Calculated properties

Calculations on Ag2Au9In (P4/mmm) with r2SCAN yield a R(450 nm) of 49 %, a R(550 nm) of 64 %, a R(633 nm) of 88 % and a R(650 nm) of 89 %.
With r2SCAN, we obtain for Ca2Pd5InAl2 (P4/mbm, No. 127) a R(450 nm) of 53 %, a R(550 nm) of 62 %, a R(633 nm) of 67 % and a R(650 nm) of 68 %.
With r2SCAN, we obtain for BaIrIn (C2/m, No. 12) a R(450 nm) of 42 %, a R(550 nm) of 41 %, a R(633 nm) of 45 % and a R(650 nm) of 46 %.
Calculations on CaLaAg2 (P4/mmm, No. 123) with r2SCAN yield a R(450 nm) of 43 %, a R(550 nm) of 50 %, a R(633 nm) of 57 % and a R(650 nm) of 59 %.
Calculations on SrNiPtGe2 (I-4m2, No. 119) with r2SCAN yield a R(450 nm) of 46 %, a R(550 nm) of 39 %, a R(633 nm) of 39 % and a R(650 nm) of 43 %.
Calculations on Ba3Pd4In2 (C2/m, No. 12) with r2SCAN yield a R(450 nm) of 46 %, a R(550 nm) of 46 %, a R(633 nm) of 50 % and a R(650 nm) of 51 %.
Calculations on ZrPd2Si2 (Cmc21) with r2SCAN yield a R(450 nm) of 44 %, a R(550 nm) of 47 %, a R(633 nm) of 49 % and a R(650 nm) of 50 %.
With r2SCAN, we obtain for Sc2NiAs (Amm2, No. 38) a R(450 nm) of 46 %, a R(550 nm) of 50 %, a R(633 nm) of 48 % and a R(650 nm) of 47 %.
Calculations on ScPd4Ga3 (R-3m, No. 166) with r2SCAN yield a R(450 nm) of 44 %, a R(550 nm) of 49 %, a R(633 nm) of 49 % and a R(650 nm) of 49 %.
With r2SCAN, we obtain for Cr2GaN (P63/mmc) a R(450 nm) of 47 %, a R(550 nm) of 47 %, a R(633 nm) of 54 % and a R(650 nm) of 56 %.
Calculations on TaNi4Zn5 (P4/mmm) with r2SCAN yield a R(450 nm) of 41 %, a R(550 nm) of 56 %, a R(633 nm) of 61 % and a R(650 nm) of 62 %.
With r2SCAN, we obtain for AmAgZnP2 (P3m1, No. 156) a R(450 nm) of 35 %, a R(550 nm) of 35 %, a R(633 nm) of 31 % and a R(650 nm) of 31 %.
With r2SCAN, we obtain for ZrNbAu2Ge4 (P4mm, No. 99) a R(450 nm) of 55 %, a R(550 nm) of 59 %, a R(633 nm) of 60 % and a R(650 nm) of 60 %.
With r2SCAN, we obtain for ZrNiAs (P63/mmc, No. 194) a R(450 nm) of 47 %, a R(550 nm) of 44 %, a R(633 nm) of 46 % and a R(650 nm) of 46 %.
With r2SCAN, we obtain for SrPd5As3 (Cmcm, No. 63) a R(450 nm) of 47 %, a R(550 nm) of 53 %, a R(633 nm) of 58 % and a R(650 nm) of 58 %.
Calculations on Ca3Rh2Ga4 (C2/m, No. 12) with r2SCAN yield a R(450 nm) of 51 %, a R(550 nm) of 58 %, a R(633 nm) of 58 % and a R(650 nm) of 58 %.
Calculations on CuNi3Se6 (R3) with r2SCAN yield a R(450 nm) of 61 %, a R(550 nm) of 65 %, a R(633 nm) of 64 % and a R(650 nm) of 63 %.
Calculations on CuPtSbS2 (Cmc21, No. 36) with r2SCAN yield a R(450 nm) of 37 %, a R(550 nm) of 40 %, a R(633 nm) of 43 % and a R(650 nm) of 44 %.
With r2SCAN, we obtain for Au3AlSn2 (Pm, No. 6) a R(450 nm) of 75 %, a R(550 nm) of 78 %, a R(633 nm) of 78 % and a R(650 nm) of 78 %.
With r2SCAN, we obtain for ZrNiRhCu (Pmmm) a R(450 nm) of 62 %, a R(550 nm) of 64 %, a R(633 nm) of 63 % and a R(650 nm) of 63 %.
With r2SCAN, we obtain for BaCa2YPd (P4/mmm) a R(450 nm) of 57 %, a R(550 nm) of 56 %, a R(633 nm) of 55 % and a R(650 nm) of 55 %.
Calculations on ZrP2 (P4/nmm, No. 129) with r2SCAN yield a R(450 nm) of 51 %, a R(550 nm) of 57 %, a R(633 nm) of 51 % and a R(650 nm) of 50 %.
Calculations on Mg3Ag2Ga (P4/mmm, No. 123) with r2SCAN yield a R(450 nm) of 80 %, a R(550 nm) of 83 %, a R(633 nm) of 84 % and a R(650 nm) of 84 %.
Calculations on Sc5In2Bi (I4/mcm, No. 140) with r2SCAN yield a R(450 nm) of 43 %, a R(550 nm) of 46 %, a R(633 nm) of 51 % and a R(650 nm) of 51 %.
With r2SCAN, we obtain for Y2NiZn5 (Cmcm, No. 63) a R(450 nm) of 53 %, a R(550 nm) of 65 %, a R(633 nm) of 67 % and a R(650 nm) of 68 %.
Calculations on NiAu2Sb6 (P-31m, No. 162) with r²SCAN+rVV10 yield a R(450 nm) of 68 %, a R(550 nm) of 68 %, a R(633 nm) of 72 % and a R(650 nm) of 72 %.
Calculations on LiRaPo2 (P4/nmm) with r²SCAN+rVV10 yield a R(450 nm) of 20 %, a R(550 nm) of 11 %, a R(633 nm) of 28 % and a R(650 nm) of 37 %.
With r2SCAN, we obtain for Sc3Ga2Al (Cmmm, No. 65) a R(450 nm) of 55 %, a R(550 nm) of 59 %, a R(633 nm) of 61 % and a R(650 nm) of 61 %.
Calculations on ScZr5In2 (Pbam, No. 55) with r2SCAN yield a R(450 nm) of 51 %, a R(550 nm) of 57 %, a R(633 nm) of 61 % and a R(650 nm) of 61 %.
Calculations on YSc2Cu4Ge2Si2 (Immm, No. 71) with r2SCAN yield a R(450 nm) of 49 %, a R(550 nm) of 50 %, a R(633 nm) of 50 % and a R(650 nm) of 49 %.
With r2SCAN, we obtain for Zr2Ni2Sn (P4/mbm, No. 127) a R(450 nm) of 53 %, a R(550 nm) of 54 %, a R(633 nm) of 53 % and a R(650 nm) of 53 %.
With r2SCAN, we obtain for θ-Ni2Si (P63/mmc) a R(450 nm) of 40 %, a R(550 nm) of 47 %, a R(633 nm) of 52 % and a R(650 nm) of 53 %.